3C-silicon carbide, B-for-C substitution, 3C polytype, charge 0, spin 1/2, about C1 symmetry, nucleus: C with 4 Si at 1.88 to 1.90 Å, 3.12 Å from the atom with the most spin | HSE06 | ¹³C hyperfine tensor eigenvalue with the smallest absolute value 5.86 MHz | middle principal component of the carbon-13 HFC tensor (ordered by magnitude) 6.10 MHz | largest-magnitude principal value of the ¹³C hyperfine tensor 25.8 MHz | core polarisation term of the ¹³C isotropic HFCC -7.14 MHz
carbon (C) (Fd-3m, No. 227), O substitutional, charge +1, spin 1/2, about C3v symmetry, nucleus: C with 4 C at 1.53 to 1.54 Å, 3.71 Å from the atom with the most spin, mean of 3 alike | HSE06 | ¹³C hyperfine tensor eigenvalue with the smallest absolute value 9.46 MHz | middle principal component of the carbon-13 HFC tensor (ordered by magnitude) 9.62 MHz | largest-magnitude principal value of the ¹³C hyperfine tensor 13.8 MHz | core polarisation term of the ¹³C isotropic HFCC -0.92 MHz
diamond cubic silicon, defect pair of interstitial C and interstitial N, charge 0, spin 1/2, about Cs symmetry, nucleus: C with 3 Si at 1.79 to 1.84 Å, part of the defect and with the most spin | HSE06 | ¹³C hyperfine tensor eigenvalue with the smallest absolute value 1.39 MHz | middle principal component of the carbon-13 HFC tensor (ordered by magnitude) 2.49 MHz | largest-magnitude principal value of the ¹³C hyperfine tensor 149 MHz | core polarisation term of the ¹³C isotropic HFCC -57.8 MHz
β-silicon nitride (P63/m, No. 176), defect pair of a C-for-N substitution and a missing N atom, charge +1, spin 1/2, on the N site with 3 Si at a mean 1.74 Å and the N site with 3 Si at a mean 1.74 Å, about C1 symmetry, nucleus: C with 3 Si at 1.82 to 1.85 Å, part of the defect and with the most spin | HSE06 (remark: this charge is never the stable one) | ¹³C hyperfine tensor eigenvalue with the smallest absolute value -1.28 MHz | middle principal component of the carbon-13 HFC tensor (ordered by magnitude) -2.22 MHz | largest-magnitude principal value of the ¹³C hyperfine tensor 198 MHz | core polarisation term of the ¹³C isotropic HFCC -76.6 MHz
quartz (silicon dioxide) (P3221, No. 154), defect pair of a C-for-O substitution and interstitial F, charge 0, spin 1/2, about C1 symmetry, nucleus: C with 1 F at 1.36 Å and 2 Si at 1.82 Å, part of the defect and with the most spin | HSE06 | ¹³C hyperfine tensor eigenvalue with the smallest absolute value 0.80 MHz | middle principal component of the carbon-13 HFC tensor (ordered by magnitude) -2.36 MHz | largest-magnitude principal value of the ¹³C hyperfine tensor 222 MHz | core polarisation term of the ¹³C isotropic HFCC -84.6 MHz
A-type lanthana, C-for-La substitution, charge +3, spin 1, about C1 symmetry, nucleus: C with 3 O at 1.28 to 1.31 Å and 2 La at 3.10 to 3.21 Å, part of the defect, 3.82 Å from the atom with the most spin | HSE06 (remark: a lower, rearranged state exists; not fully relaxed) | ¹³C hyperfine tensor eigenvalue with the smallest absolute value -1.06 MHz | middle principal component of the carbon-13 HFC tensor (ordered by magnitude) -1.81 MHz | largest-magnitude principal value of the ¹³C hyperfine tensor -2.31 MHz | core polarisation term of the ¹³C isotropic HFCC 0.17 MHz
m-hafnia, C-for-O substitution, charge -1, spin 1/2, on the O site with 4 Hf at a mean 2.20 Å, about C1 symmetry, nucleus: C with 4 Hf at 2.15 to 2.27 Å, part of the defect and with the most spin | HSE06 (remark: this charge is never the stable one) | ¹³C hyperfine tensor eigenvalue with the smallest absolute value -35.1 MHz | middle principal component of the carbon-13 HFC tensor (ordered by magnitude) -36.6 MHz | largest-magnitude principal value of the ¹³C hyperfine tensor 140 MHz | core polarisation term of the ¹³C isotropic HFCC -67.5 MHz
alpha-aluminum oxide, defect pair of a C-for-Al substitution and a missing Al atom, charge 0, spin 1, about C1 symmetry, nucleus: C with 3 O at 1.28 to 1.29 Å, part of the defect, 6.52 Å from the atom with the most spin | HSE06 (remark: the ground state is unsure) | ¹³C hyperfine tensor eigenvalue with the smallest absolute value -0.33 MHz | middle principal component of the carbon-13 HFC tensor (ordered by magnitude) -0.39 MHz | largest-magnitude principal value of the ¹³C hyperfine tensor 0.73 MHz | core polarisation term of the ¹³C isotropic HFCC 0.00 MHz